Computed values

According to optB86b-vdW on r2SCAN geometries, dissolved Li in cubic ZrN (zirconium nitride) (#225) (chemical potentials bounded by the elemental phases or spontaneous vacancy formation, competing compounds not considered) (remark: not checked against measurements) has an activation energy for interstitial diffusion at equilibrium under Zr-rich conditions, referenced to the most stable site of 4.46 eV and an activation energy for interstitial diffusion at equilibrium under N-rich conditions, referenced to the most stable site of 7.28 eV.
At the r²SCAN level, dissolved Ag in cubic TaC (tantalum carbide) (#225) (chemical potentials bounded by the elemental phases or spontaneous vacancy formation, competing compounds not considered) (remark: not checked against measurements) shows an activation energy for interstitial diffusion at equilibrium under Ta-rich conditions, referenced to the most stable site of 8.63 eV and an activation energy for interstitial diffusion at equilibrium under C-rich conditions, referenced to the most stable site of 9.26 eV.
At the RPBE on r2SCAN geometries level, dissolved Ag in TiN (Fm-3m) (rich limits set by the pure elements or spontaneous vacancies, ignoring other compounds) (remark: not checked against measurements) shows an activation energy for interstitial diffusion at equilibrium under Ti-rich conditions, referenced to the most stable site of 7.11 eV and an activation energy for interstitial diffusion at equilibrium under N-rich conditions, referenced to the most stable site of 8.87 eV.
According to PBEsol on r2SCAN geometries, dissolved Cu in Mo2C (Pbcn) (rich limits set by the pure elements or spontaneous vacancies, ignoring other compounds) (remark: not checked against measurements) has an activation energy for interstitial diffusion at equilibrium under Mo-rich conditions, referenced to the most stable site of 3.67 eV and an activation energy for interstitial diffusion at equilibrium under C-rich conditions, referenced to the most stable site of 3.97 eV.
At the RPBE on r2SCAN geometries level, dissolved Ge in orthorhombic NiSi (nickel monosilicide) (#62) (chemical potentials bounded by the elemental phases or spontaneous vacancy formation, competing compounds not considered) (remark: not checked against measurements) shows an activation energy for interstitial diffusion at equilibrium under Ni-rich conditions, referenced to the most stable site of 5.16 eV and an activation energy for interstitial diffusion at equilibrium under Si-rich conditions, referenced to the most stable site of 4.24 eV.
According to optB86b-vdW on r2SCAN geometries, dissolved Ta in hexagonal Ti5Si3 (pentatitanium trisilicide) (#193) (chemical potentials bounded by the elemental phases or spontaneous vacancy formation, competing compounds not considered) (remark: not checked against measurements) has an activation energy for interstitial diffusion at equilibrium under Ti-rich conditions, referenced to the most stable site of 3.44 eV and an activation energy for interstitial diffusion at equilibrium under Si-rich conditions, referenced to the most stable site of 4.68 eV.
According to optB86b-vdW on r2SCAN geometries, dissolved Li in cubic HfN (hafnium nitride) (#225) (chemical potentials bounded by the elemental phases or spontaneous vacancy formation, competing compounds not considered) (remark: not checked against measurements) has an activation energy for interstitial diffusion at equilibrium under Hf-rich conditions, referenced to the most stable site of 5.94 eV and an activation energy for interstitial diffusion at equilibrium under N-rich conditions, referenced to the most stable site of 7.60 eV.
At the RPBE on r2SCAN geometries level, dissolved W in hexagonal ZrB2 (zirconium diboride) (#191) (chemical potentials bounded by the elemental phases or spontaneous vacancy formation, competing compounds not considered) (remark: not checked against measurements; may not be converged with the cell's size; this route is in doubt) shows an activation energy for interstitial diffusion at equilibrium under Zr-rich conditions, referenced to the most stable site of 11.80 eV and an activation energy for interstitial diffusion at equilibrium under B-rich conditions, referenced to the most stable site of 14.79 eV.
At the optB86b-vdW on r2SCAN geometries level, dissolved Co in orthorhombic MoN (molybdenum mononitride) (#62) (chemical potentials bounded by the elemental phases or spontaneous vacancy formation, competing compounds not considered) (remark: not checked against measurements; the perfect host can distort, which makes this less sure; this route is in doubt) shows an activation energy for interstitial diffusion at equilibrium under Mo-rich conditions, referenced to the most stable site of 5.14 eV and an activation energy for interstitial diffusion at equilibrium under N-rich conditions, referenced to the most stable site of 6.21 eV.
According to r²SCAN, dissolved W in trigonal Ta2C (tantalum hemicarbide) (#164) (chemical potentials bounded by the elemental phases or spontaneous vacancy formation, competing compounds not considered) (remark: not checked against measurements) has an activation energy for interstitial diffusion at equilibrium under Ta-rich conditions, referenced to the most stable site of 10.11 eV and an activation energy for interstitial diffusion at equilibrium under C-rich conditions, referenced to the most stable site of 11.21 eV.
At the r²SCAN level, dissolved Mn in trigonal Ta2N (ditantalum nitride) (#162) (chemical potentials bounded by the elemental phases or spontaneous vacancy formation, competing compounds not considered) (remark: not checked against measurements) shows an activation energy for interstitial diffusion at equilibrium under Ta-rich conditions, referenced to the most stable site of 5.48 eV and an activation energy for interstitial diffusion at equilibrium under N-rich conditions, referenced to the most stable site of 7.02 eV.
At the RPBE on r2SCAN geometries level, dissolved Mn in WN (Pm-3m) (rich limits set by the pure elements or spontaneous vacancies, ignoring other compounds) (remark: not checked against measurements; this route is in doubt) shows an activation energy for interstitial diffusion at equilibrium under W-rich conditions, referenced to the most stable site of 5.41 eV and an activation energy for interstitial diffusion at equilibrium under N-rich conditions, referenced to the most stable site of 5.41 eV.
According to optB86b-vdW on r2SCAN geometries, dissolved Ni in hexagonal WC (tungsten carbide) (#187) (chemical potentials bounded by the elemental phases or spontaneous vacancy formation, competing compounds not considered) (remark: not checked against measurements) has an activation energy for interstitial diffusion at equilibrium under W-rich conditions, referenced to the most stable site of 5.72 eV and an activation energy for interstitial diffusion at equilibrium under C-rich conditions, referenced to the most stable site of 6.21 eV.
According to optB86b-vdW on r2SCAN geometries, dissolved Ag in W2C (P-31m) (rich limits set by the pure elements or spontaneous vacancies, ignoring other compounds) (remark: not checked against measurements) has an activation energy for interstitial diffusion at equilibrium under W-rich conditions, referenced to the most stable site of 4.90 eV and an activation energy for interstitial diffusion at equilibrium under C-rich conditions, referenced to the most stable site of 4.97 eV.
According to r²SCAN, dissolved Pt in tetragonal Ti2N (dititanium nitride) (#136) (chemical potentials bounded by the elemental phases or spontaneous vacancy formation, competing compounds not considered) (remark: not checked against measurements) has an activation energy for interstitial diffusion at equilibrium under Ti-rich conditions, referenced to the most stable site of 1.92 eV and an activation energy for interstitial diffusion at equilibrium under N-rich conditions, referenced to the most stable site of 3.53 eV.
According to PBEsol on r2SCAN geometries, dissolved Mo in TaSi2 (P6222) (rich limits set by the pure elements or spontaneous vacancies, ignoring other compounds) (remark: not checked against measurements) has an activation energy for interstitial diffusion at equilibrium under Ta-rich conditions, referenced to the most stable site of 6.03 eV and an activation energy for interstitial diffusion at equilibrium under Si-rich conditions, referenced to the most stable site of 7.78 eV.